With MS-PBEl, we obtain for AsLi2Se4Tl (space group I-42m) a hole eff. mass (directional harmonic avg.) of 0.498 m_e. With HSE06 hybrid DFT, we obtain for Mg5O6Sr (space group C2/m) an E_form of -2.68 eV per atom. Calculations on Ag2Pt3 (space group I4/mmm) with r2SCAN+D3(BJ)+SOC yield an electronic DOS in a window of about ±0.2 eV centered on the Fermi energy of 0.941 states/eV per atom. Calculations on a freestanding sheet of Cl2PRh (space group P3m1) (1L) with HLE17 (remark: doubtful) yield an electron affinity of 6.84 eV. With TM, we obtain for GaAl4P4As (space group Cm) (remark: doubtful) a me* of 0.33 m_e. With r2SCAN+D4, we obtain for SSb4Te5 (space group Cm) (remark: doubtful: the gap is so narrow that the bands may be inverted) a me* of 0.17 m_e. With PET-MAD-S 1.6 (machine-learned potential), we obtain for Nb4Ta4Ti (space group Fmmm) a Hill shear modulus of 18.27 GPa, a VRH-averaged elastic modulus E of 52.17 GPa, an ω_max(Γ) of the simulation cell of 186.3 cm⁻¹, a formation energy referenced to the Fmmm phases of Ta5Nb4 and Ti5Nb4 of -5.544 meV/atom, a Poisson's ratio (Voigt–Reuss–Hill average) of 0.428 and a longitudinal sound velocity vl (polycrystalline) of 3.520 km/s. Calculations on the (11-20) surface of SrPdGa2 (space group R-3m) (4.3 Å film) with DFT (PBEsol) yield a γ_surf of 0.96 J m⁻².